Within PBE+D3(BJ), Zr2S3Se (P-3m1) is found to have a density of 4.412 g/cm^3, a mean nearest-neighbour (NN) spacing of 2.577 Å, a cell length a of 3.660 Å, a c-axis length of 23.21 Å and an average Zr-site bond length (6 nearest neighbors) of 2.589 Å.
Sn5GeSi4 (R3m) (under biaxial strain of -1% in the (11-20) plane) was studied in DFT-PBE, where its average DOS within approximately ±0.2 eV of the Fermi level equals 0.164 states/eV per atom.
Within DFT-HSE06, Y2InN3 (P-3m1) (in the Sc2InN3 lattice) is found to have a theoretical minimum direct band gap of 2.799 eV.
HgZnS2 (P3m1) (under biaxial strain of +1% in the (11-20) plane) was studied in DFT (LDA), where its atomic volume equals 22 Å^3/atom.